Calculated properties

TaLa<sub>3</sub>Se<sub>7</sub> (Cmcm)
functional: SevenNet-l3i5 (machine-learned potential)
remark: without LO-TO splitting
highest optical phonon frequency at Γ: 243 cm^-1

AsSb2Te4 (R-3m)
functional: rVV10
remark: without LO-TO splitting
highest optical phonon frequency at Γ: 142 cm^-1